{"formula": "nitrided SiO2/Si(110)", "case": "Si dangling bond (backed by three Si, a centre of the Pb family) near the interface, distance from interface 2 into the Si: 1.0 Å", "xc": "TASK", "remark": "one site in one model; the same calculation in HSE06 failed its lab check", "effective correlation energy U (charge 0) [eV]": 0.87}
{"formula": "an interstitial O2 molecule in amorphous InGaZnO4 of low density (5.24 g/cm³)", "case": "at a site beside a void where it rests at charge 0 as a triplet O2 molecule, with O bonded to no metal, and O bonded to no metal", "xc": "HISS", "remark": "a learned potential made the glass; not checked against measurements, and a related check on crystals missed; one site in one model", "effective correlation energy U [eV]": -0.01}
{"formula": "Si DB with Si_2O backbonding near the HfSiO4/Si(001) interface", "case": "0.6 Å deep in Si, interface 2, bottom Si(001)/HfSiO4 interface", "xc": "HISS", "remark": "one site in one model; a nearby site is lower; a lower state of another sort isn't counted; the same calculation in HSE06 failed its lab check", "effective correlation energy U (charge 0) [eV]": 0.97}
{"formula": "a-In-Ga-Zn-O (In:Ga:Zn = 1:3:2) containing an O_i defect", "case": "at a site where it rests at charge 0 as a peroxide ion, with O bonded to Zn at 2.06 Å, In at 2.16 Å, Zn at 2.17 Å, and O bonded to Zn at 1.94 Å, Zn at 1.99 Å", "xc": "r²SCAN", "remark": "a learned potential made the glass; not checked against measurements, and a related check on crystals missed; a single hole may be bound too weakly; one site in one model", "effective correlation energy U [eV]": 0.09}
{"formula": "interstitial oxygen in amorphous indium gallium oxide (In:Ga = 1:5)", "case": "site relaxing to a peroxide at q = 0, first O: d(O–Ga) = 1.95, 1.98 Å, second O: d(O–Ga) = 1.92 Å, d(O–In) = 2.58 Å", "xc": "HISS", "remark": "a learned potential made the glass; not checked against measurements, and a related check on crystals missed; a single hole may be bound too weakly; one site in one model", "effective correlation energy U [eV]": -0.39}
{"formula": "O-site N in amorphous In-Zn mixed oxide ([In]:[Zn] = 1:1)", "case": "site-averaged", "xc": "DD-PBE0", "remark": "a learned potential made the glass; not checked against measurements, and a related check on crystals missed; a single hole may be bound too weakly", "effective correlation energy U [eV]": -0.01}
{"formula": "interstitially incorporated O2 molecule in amorphous gallium-zinc oxide (Ga:Zn molar ratio of 1:5)", "case": "site: beside a void, form at q = 0: triplet O2, metal bonds: none on the first O, Zn at 2.47 Å on the second O", "xc": "r²SCAN", "remark": "a learned potential made the glass; not checked against measurements, and a related check on crystals missed; one site in one model; includes a lasting rearrangement of the glass", "effective correlation energy U [eV]": -0.27}
{"formula": "nitrogen-on-oxygen substitutional defect in amorphous indium-gallium-zinc oxide (In:Ga:Zn molar ratio of 3:1:2)", "case": "O site, d(In–O) = 2.07, 2.13, 2.15 Å in the defect-free cell", "xc": "r²SCAN", "remark": "a learned potential made the glass; not checked against measurements, and a related check on crystals missed; a single hole may be bound too weakly; one site in one model; includes a lasting rearrangement of the glass; in a larger cell the conduction band may take its electrons", "effective correlation energy U [eV]": 0.87}
{"formula": "a-HfO2/a-Al2O3 interface with a nearby oxygen vacancy", "case": "a-Al2O3 side, 1.0 Å from interface 2, local coordination 2 Al + 1 Hf", "xc": "r²SCAN", "remark": "one site in one model; not converged with the cell's size; a lower structure may be missing; the same calculation in HSE06 missed its lab check", "effective correlation energy U (charge +1) [eV]": -0.70}
{"formula": "O vacancy close to the o-Hf0.5Zr0.5O2(100)/a-SiO2 heterointerface", "case": "in orthorhombic Hf0.5Zr0.5O2, 4.5 Å from interface 1, at a mixed 2Hf/1Zr coordinated site", "xc": "r²SCAN", "remark": "one site in one model; the same calculation in HSE06 missed its lab check", "effective correlation energy U (charge +1) [eV]": 0.22}
{"formula": "a-In-Ga-Zn-O (In:Ga:Zn = 2:3:1) containing an O_i defect", "case": "site forming a peroxide in charge state 0, one O bonded to Ga (1.94 Å) and In (2.12 Å), the other to Ga (2.00 Å) and In (2.61 Å)", "xc": "HISS", "remark": "a learned potential made the glass; not checked against measurements, and a related check on crystals missed; a single hole may be bound too weakly; one site in one model; includes a lasting rearrangement of the glass", "effective correlation energy U [eV]": -0.85}
{"formula": "a-In-Ga-Zn-O (In:Ga:Zn = 5:1:3) containing an O_i defect", "case": "at a site where it rests at charge 0 as a peroxide ion, with O bonded to In at 2.17 Å, In at 2.21 Å, and O bonded to Zn at 2.00 Å, Zn at 2.07 Å, Zn at 2.19 Å", "xc": "DD-PBE0", "remark": "a learned potential made the glass; not checked against measurements, and a related check on crystals missed; a single hole may be bound too weakly; one site in one model", "effective correlation energy U [eV]": -0.20}
{"formula": "N_O in a-In2O3", "case": "on a fourfold-coordinated O site with In neighbors at 2.17, 2.18, 2.29 and 2.37 Å in the defect-free host", "xc": "HSE06", "remark": "a learned potential made the glass; not checked against measurements, and a related check on crystals missed; a single hole may be bound too weakly; one site in one model", "effective correlation energy U [eV]": -0.11}
{"formula": "interstitial H near the interface of nitrided SiO2 on 4H-SiC(11-20)", "case": "1.5 Å deep in the amorphous SiO2 measured from interface #2, number of bonds: 1 to N for charge +1 e, 1 to Si for charge -1 e", "xc": "TASK", "remark": "one site in one model; the defect moves or rebonds away from this site; its depth differs with its charge; the same calculation in HSE06 missed its lab check", "effective correlation energy U (charge 0) [eV]": -1.86}
{"formula": "interstitially incorporated O2 molecule in amorphous indium-gallium oxide (In:Ga molar ratio of 2:1)", "case": "at a site beside a void where it rests at charge 0 as a triplet O2 molecule, with O bonded to In at 2.60 Å, and O bonded to In at 2.54 Å", "xc": "HSE06", "remark": "a learned potential made the glass; not checked against measurements, and a related check on crystals missed; one site in one model; includes a lasting rearrangement of the glass", "effective correlation energy U [eV]": -0.17}
{"formula": "O-site N in amorphous In-Zn mixed oxide ([In]:[Zn] = 1:3)", "case": "where the host O atom was bonded to Zn at 1.93, 1.96 and 2.19 Å and to In at 2.17 Å", "xc": "HISS", "remark": "a learned potential made the glass; not checked against measurements, and a related check on crystals missed; a single hole may be bound too weakly; one site in one model", "effective correlation energy U [eV]": 0.15}
{"formula": "a-In-Ga-Zn-O (In:Ga:Zn = 3:2:1) containing an O_i defect", "case": "at a site where it rests at charge 0 as a peroxide ion, with O bonded to In at 2.11 Å, In at 2.34 Å, In at 2.56 Å, and O bonded to In at 2.17 Å, In at 2.26 Å, In at 2.31 Å", "xc": "HSE06 (relaxed in HSE06)", "remark": "a learned potential made the glass; not checked against measurements, and a related check on crystals missed; one site in one model; includes a lasting rearrangement of the glass", "effective correlation energy U [eV]": -0.70}
{"formula": "interstitial oxygen in amorphous indium gallium oxide (In:Ga = 3:1)", "case": "site forming a peroxide in charge state 0, one O bonded to Ga (1.96 Å) and In (2.20 Å), the other to Ga (1.88 Å) and In (2.56 Å)", "xc": "r²SCAN", "remark": "a learned potential made the glass; not checked against measurements, and a related check on crystals missed; a single hole may be bound too weakly; one site in one model", "effective correlation energy U [eV]": -0.34}
{"formula": "nitrogen-on-oxygen substitutional defect in amorphous indium-gallium-zinc oxide (In:Ga:Zn molar ratio of 2:1:1)", "case": "O site originally coordinated by Zn (1.97 Å) and three In (2.16, 2.18 and 2.26 Å)", "xc": "HISS", "remark": "a learned potential made the glass; not checked against measurements, and a related check on crystals missed; a single hole may be bound too weakly; one site in one model", "effective correlation energy U [eV]": 0.23}
{"formula": "near-interface N vacancy in SiO2/Si3N4", "case": "at a depth of 0.7 Å in amorphous Si3N4 from interface 1, 3-fold coordinated by Si", "xc": "TASK", "remark": "one site in one model; the defect moves or rebonds away from this site; the same calculation in HSE06 missed its lab check", "effective correlation energy U (charge 0) [eV]": -0.09}
{"formula": "O vacancy close to the GaN(0001)/Al2O3 interface", "case": "Al2O3/GaN interface #1 (Ga-polar, (0001)), 2.7 Å on the amorphous Al2O3 side, bonded to 3 Al", "xc": "HISS", "remark": "one site in one model; includes a wider rearrangement of the stack; a nearby site is lower; a lower state of another sort isn't counted; the carrier is trapped on other atoms nearby; not converged with the cell's size; a lower structure may be missing; the same calculation in HSE06 missed its lab check", "effective correlation energy U (charge +1) [eV]": -1.28}
{"formula": "nitrogen-on-oxygen substitutional defect in amorphous indium-gallium-zinc oxide (In:Ga:Zn molar ratio of 2:2:1)", "case": "on a fourfold-coordinated O site with In neighbors at 2.10, 2.11, 2.16 and 2.65 Å in the defect-free host", "xc": "HISS", "remark": "a learned potential made the glass; not checked against measurements, and a related check on crystals missed; a single hole may be bound too weakly; one site in one model", "effective correlation energy U [eV]": -0.07}
{"formula": "O vacancy near the interface of SiO2 on Si0.5Ge0.5(001) at the in-plane lattice constant of Si", "case": "at a depth of 0.7 Å in amorphous SiO2 from interface 2, 2-fold coordinated by Si", "xc": "HSE06", "remark": "one site in one model; includes a wider rearrangement of the stack; the carrier is trapped on other atoms nearby; not converged with the cell's size; this method missed its lab check", "effective correlation energy U (charge -1) [eV]": -1.20}
{"formula": "interstitial oxygen in amorphous gallium zinc oxide (Ga:Zn = 5:1)", "case": "at a site where it rests at charge 0 as a peroxide ion, with O bonded to Ga at 1.89 Å, and O bonded to Ga at 1.93 Å, Ga at 1.96 Å", "xc": "HISS", "remark": "a learned potential made the glass; not checked against measurements, and a related check on crystals missed; a single hole may be bound too weakly; one site in one model", "effective correlation energy U [eV]": -1.20}
{"formula": "interstitial O2 molecule in 2:1:3 amorphous In-Ga-Zn oxide (ratio In:Ga:Zn)", "case": "in the configuration beside a void that for defect charge 0 is triplet-state O2, one oxygen atom having a 2.63 Å bond to indium and the other no bond to a metal", "xc": "DD-PBE0", "remark": "a learned potential made the glass; not checked against measurements, and a related check on crystals missed; one site in one model", "effective correlation energy U [eV]": 0.02}
{"formula": "interstitial H near the pseudomorphic Al0.25Ga0.75N/GaN(0001) interface", "case": "5.0 Å into the Al0.25Ga0.75N from interface 1, the Ga face, (0001), of GaN against Al0.25Ga0.75N, bonded to 1 N at charge +1, bonded to 1 Al + 2 Ga at charge -1", "xc": "HSE06", "remark": "one site in one model; this method missed its lab check", "effective correlation energy U (charge 0) [eV]": -1.61}
{"formula": "self-trapped holes (a peroxide at charge +2) in amorphous In-Zn oxide (In:Zn = 1:5)", "case": "on atoms within a few Å of an O site at the top of the valence band, originally bonded to Zn at 1.88 Å, Zn at 2.01 Å, Zn at 2.06 Å, Zn at 2.09 Å", "xc": "r²SCAN", "remark": "a learned potential made the glass; not checked against measurements, and a related check on crystals missed; a single hole may be bound too weakly; one site in one model; the holes would rather be in the valence band", "effective correlation energy U [eV]": 0.03}
{"formula": "interstitial O2 molecule in 10:1:1 amorphous In-Ga-Zn oxide (ratio In:Ga:Zn)", "case": "site by a void, relaxed structure for q = 0: triplet O2, zero metal coordination on each O", "xc": "HSE06 (relaxed in HSE06)", "remark": "a learned potential made the glass; not checked against measurements, and a related check on crystals missed; one site in one model; includes a lasting rearrangement of the glass", "effective correlation energy U [eV]": 0.29}
{"formula": "O-site N in amorphous In-Zn mixed oxide ([In]:[Zn] = 5:1)", "case": "O site, d(In–O) = 2.04, 2.07, 2.11 Å in the defect-free cell", "xc": "r²SCAN", "remark": "a learned potential made the glass; not checked against measurements, and a related check on crystals missed; a single hole may be bound too weakly; one site in one model", "effective correlation energy U [eV]": 0.27}
{"formula": "nitrogen-on-oxygen substitutional defect in amorphous indium-gallium-zinc oxide (In:Ga:Zn molar ratio of 4:1:1)", "case": "O site, d(In–O) = 2.07, 2.10, 2.23 Å in the defect-free cell", "xc": "HSE06", "remark": "a learned potential made the glass; not checked against measurements, and a related check on crystals missed; a single hole may be bound too weakly; one site in one model", "effective correlation energy U [eV]": -0.54}
{"formula": "O-site N in amorphous Ga-Zn mixed oxide ([Ga]:[Zn] = 2:1)", "case": "O site, d(Ga–O) = 1.84, 1.86, 1.87 Å in the defect-free cell", "xc": "HSE06", "remark": "a learned potential made the glass; not checked against measurements, and a related check on crystals missed; a single hole may be bound too weakly; one site in one model", "effective correlation energy U [eV]": -0.18}
{"formula": "O-O dimer formed by self-trapped holes (peroxide, defect charge +2) in an amorphous oxide with cation ratio In:Ga:Zn = 1:4:1", "case": "on atoms at most a few Å from an O site at the VB maximum, starting bond distances to Ga/Zn/Zn = 1.90/1.91/1.98 Å", "xc": "HSE06 (relaxed in HSE06)", "remark": "a learned potential made the glass; not checked against measurements, and a related check on crystals missed; one site in one model; includes a lasting rearrangement of the glass", "effective correlation energy U [eV]": -0.34}